Task: estimate the transition-state theory on rev-vdW-DF2//r2SCAN+rVV10 result for the reaction C2H5O* → C2H4 + O* + H* at a full inhibitor layer of ethanol (bound by EtOH + OH* → C2H5O* + H2O; 4.1 per nm²) on amorphous TiO2 with 4.1 OH per nm² (1.46 nm² cell) (remark: r2SCAN+rVV10 missed its lab check on layers' densities and losses; one patch of a glass that a learned potential made; the loss may only thin the layer).
Answer: log10 of the site-normalized net reaction rate in s⁻¹ at 150 °C, with competing channels neglected -4.9, log10 of the site-normalized net reaction rate in s⁻¹ at 250 °C, with competing channels neglected -1.6, log10 of the site-normalized net reaction rate in s⁻¹ at 350 °C, with competing channels neglected 0.6 and log10 of the site-normalized net reaction rate in s⁻¹ at 450 °C, with competing channels neglected 2.3

Task: estimate the transition-state theory on HSE06-D3(BJ)//r2SCAN+rVV10 result for the reaction O-[C3H9Si]* + CoCp2 → O-Co(C5H5)* + [C3H9Si]C5H5 (CoCp2 = bis(cyclopentadienyl)cobalt) at a full inhibitor layer of (dimethylamino)trimethylsilane (bound by SiMe3(NMe2) + H* → SiC3H9* + C2H7N; 0.7 per nm²) on methyl-functionalized amorphous SiO₂ (model of SiOCH) with 2.8 Si-CH₃/nm² and 1.4 OH/nm² (surface cell area 1.45 nm², p = 10 Pa) (remark: not checked against measurements; a higher saddle may lie on the way; from a constrained structure, not a true saddle; its electronic state is in doubt; one patch of a glass that a learned potential made; the slab may have a lower form; with estimated vibrations).
Answer: log10 of the site-normalized net reaction rate in s⁻¹ at 150 °C, with competing channels neglected -31.0, log10 of the site-normalized net reaction rate in s⁻¹ at 250 °C, with competing channels neglected -25.1 and log10 of the site-normalized net reaction rate in s⁻¹ at 350 °C, with competing channels neglected -21.1

Q: What does transition-state theory on optB88-vdW//r2SCAN+rVV10 give for the reaction MoO2Cl2 → MoO2Cl* + Cl* at a full inhibitor layer of N,N-dimethylaniline (bound by PhNMe2 → C8H10N* + ½ H2; 2.0 per nm²) on bare molybdenum(110) (surface cell area 1.54 nm², p = 10 Pa) (remark: not checked against measurements; a higher saddle may lie on the way; from a constrained structure, not a true saddle; the product can fall back, so it assumes a further step that takes 1 s; with estimated vibrations)?
A: The log10 of the site-normalized net reaction rate in s⁻¹ at 250 °C, with competing channels neglected is -9.7, the log10 of the site-normalized net reaction rate in s⁻¹ at 400 °C, with competing channels neglected is -7.5 and the log10 of the site-normalized net reaction rate in s⁻¹ at 550 °C, with competing channels neglected is -6.2.

Q: What does transition-state theory on rev-vdW-DF2//r2SCAN+rVV10 give for the reaction [C5H6O2]H* + RuCp2 → [C5H6O2]Ru(C5H5)* + CpH (RuCp2 = bis(cyclopentadienyl)ruthenium) at a full inhibitor layer of acetylacetone (enol) (bound by Hacac → C5H7O2* + ½ H2; 2.5 per nm²), less one molecule per cell, on bare ruthenium(0001) (surface cell area 1.57 nm², p = 10 Pa) (remark: not checked against measurements; from a constrained structure, not a true saddle; with estimated vibrations)?
A: The log10 of the site-normalized net reaction rate in s⁻¹ at 150 °C, with competing channels neglected is -2.8, the log10 of the site-normalized net reaction rate in s⁻¹ at 250 °C, with competing channels neglected is -2.3 and the log10 of the site-normalized net reaction rate in s⁻¹ at 350 °C, with competing channels neglected is -2.0.

Task: estimate the transition-state theory on rev-vdW-DF2//r2SCAN+rVV10 result for the reaction Mo(CO)6 → MoC6O6(NH2)* (in which the surface's Si-N bond parts, with what it took from the surface in brackets) on amorphous Si₃N₄ surface with 4.3 NH₂ nm⁻² and 4.3 NH nm⁻² (surface cell area 1.16 nm², p = 10 Pa) (remark: this method missed its lab check on sticking probabilities; its edge-sharing tetrahedra may be unusually reactive; one patch of a glass that a learned potential made; the product can fall back, so it assumes a further step that takes 1 s; the slab has a lower form; with estimated vibrations).
Answer: log10 of the site-normalized net reaction rate in s⁻¹ at 150 °C, with competing channels neglected -13.5, log10 of the site-normalized net reaction rate in s⁻¹ at 250 °C, with competing channels neglected -11.0, log10 of the site-normalized net reaction rate in s⁻¹ at 350 °C, with competing channels neglected -10.0 and log10 of the site-normalized net reaction rate in s⁻¹ at 450 °C, with competing channels neglected -10.3

Task: estimate the transition-state theory on ωB97M-V//r2SCAN+rVV10 result for the reaction [C2H5O]* + Hf(NMe2)4 → NMe2* + [C2H5O]Hf(NMe2)3 (Hf(NMe2)4 = tetrakis(dimethylamido)hafnium) at a full inhibitor layer of ethanol (bound by EtOH + OH* → C2H5O* + H2O; 5.9 per nm²) on amorphous HfO₂ surface with an OH density of 6.7 nm⁻² (surface cell area 1.19 nm², p = 10 Pa) (remark: not checked against measurements; from a constrained structure, not a true saddle; one patch of a glass that a learned potential made; with estimated vibrations).
Answer: log10 of the site-normalized net reaction rate in s⁻¹ at 150 °C, with competing channels neglected -26.1, log10 of the site-normalized net reaction rate in s⁻¹ at 250 °C, with competing channels neglected -22.6 and log10 of the site-normalized net reaction rate in s⁻¹ at 350 °C, with competing channels neglected -20.2

Task: estimate the transition-state theory on HSE06-D3(BJ)//r2SCAN+rVV10 result for the reaction [C6H6N]* + HfCl4 → Cl* + [C6H6N]HfCl3 at a full inhibitor layer of aniline (bound by aniline + OH* → C6H6N* + H2O; 4.5 per nm²) on amorphous Al₂O₃ surface with an OH density of 7.2 nm⁻² (surface cell area 1.11 nm², p = 10 Pa) (remark: not checked against measurements; from a constrained structure, not a true saddle; one patch of a glass that a learned potential made; the constraint may raise the top; the slab has a lower form; the true top may be higher; with estimated vibrations).
Answer: log10 of the site-normalized net reaction rate in s⁻¹ at 150 °C, with competing channels neglected -21.7, log10 of the site-normalized net reaction rate in s⁻¹ at 250 °C, with competing channels neglected -17.6 and log10 of the site-normalized net reaction rate in s⁻¹ at 350 °C, with competing channels neglected -14.7

Task: estimate the transition-state theory on optB88-vdW//r2SCAN+rVV10 result for the reaction [C2H6N]* + Ru(dmbd)(CO)3 → [C2H6N]Ru(dmbd)(CO)2* + CO (Ru(dmbd)(CO)3 = tricarbonyl(2,3-dimethylbutadiene)ruthenium) at a full inhibitor layer of bis(dimethylamino)dimethylsilane (bound by SiMe2(NMe2)2 → SiC4H12N* + C2H6N*; 1.1 per nm²) on bare TiN(100) (1.78 nm² cell, gas at 10 Pa) (remark: not checked against measurements; from a constrained structure, not a true saddle; its electronic state is in doubt; with estimated vibrations).
Answer: log10 of the site-normalized net reaction rate in s⁻¹ at 150 °C, with competing channels neglected -15.4, log10 of the site-normalized net reaction rate in s⁻¹ at 250 °C, with competing channels neglected -13.1 and log10 of the site-normalized net reaction rate in s⁻¹ at 350 °C, with competing channels neglected -11.6

Q: What does transition-state theory on rev-vdW-DF2//r2SCAN+rVV10 give for the reaction [CH3O3S]* + Hf(NMe2)4 → NMe2* + [CH3O3S]Hf(NMe2)3* (Hf(NMe2)4 = tetrakis(dimethylamido)hafnium) at a full inhibitor layer of methanesulfonic acid (bound by MeSO3H → CH3SO3* + ½ H2; 6.1 per nm²), less one molecule per cell, on bare W(110) (1.48 nm² cell, gas at 10 Pa) (remark: not checked against measurements; a lower path may exist; an unconfirmed saddle; its electronic state is in doubt; the product can fall back, so it assumes a further step that takes 1 s; with estimated vibrations)?
A: The log10 of the site-normalized net reaction rate in s⁻¹ at 150 °C, with competing channels neglected is -30.6, the log10 of the site-normalized net reaction rate in s⁻¹ at 250 °C, with competing channels neglected is -28.6 and the log10 of the site-normalized net reaction rate in s⁻¹ at 350 °C, with competing channels neglected is -27.1.

Q: What does transition-state theory on r2SCAN+rVV10 give for the reaction RuO4 → RuO3* + O* at a full inhibitor layer of pyridine (bound by pyridine → C5H4N* + ½ H2; 4.7 per nm²), less one molecule per cell, on bare copper(111) (surface cell area 1.48 nm², p = 10 Pa) (remark: not checked against measurements; the product can fall back, so it assumes a further step that takes 1 s; with estimated vibrations)?
A: The log10 of the site-normalized net reaction rate in s⁻¹ at 150 °C, with competing channels neglected is -1.4, the log10 of the site-normalized net reaction rate in s⁻¹ at 250 °C, with competing channels neglected is -1.0 and the log10 of the site-normalized net reaction rate in s⁻¹ at 350 °C, with competing channels neglected is -0.7.

Q: What does transition-state theory on ωB97M-V//r2SCAN+rVV10 give for the reaction Si-H* + BuPO3H2 → Si-O2P(OH)Bu* + H2 (BuPO3H2 = butylphosphonic acid) on H/Si(100)-(2×1) at one H per dimer atom (surface cell area 1.18 nm², p = 10 Pa) (remark: r2SCAN+rVV10 missed its lab check on sticking probabilities)?
A: The log10 of the site-normalized net reaction rate in s⁻¹ at 150 °C, with competing channels neglected is -6.2, the log10 of the site-normalized net reaction rate in s⁻¹ at 250 °C, with competing channels neglected is -5.6, the log10 of the site-normalized net reaction rate in s⁻¹ at 350 °C, with competing channels neglected is -5.1 and the log10 of the site-normalized net reaction rate in s⁻¹ at 450 °C, with competing channels neglected is -4.8.